According to LAK ΔSCF on r2SCAN geometries, a Hf atom (bonded to 5 O at 2.01 to 2.07 Å; bonded to the added O; 2.8 Å into the amorphous HfO2 from the electrode's outer plane) at O on N's site (0.9 Å outside the electrode's outer plane) in a stack of sandwich of non-crystalline HfO2 between TaN(001) slabs (oxygen content raised by 4.8 atoms per nm²) (remark: atoms' shifts narrowly missed their lab check; one small model of the interface; the stack has a lower, rebuilt form; a final state screened by an electron from the metal, up to 1 eV under the poorly screened one; the oxide's binding energies are probably too high) has a Hf 4f binding energy relative to gas-phase HfF4 (solid referenced to the Fermi level, gas to the vacuum level) of -8.27 eV.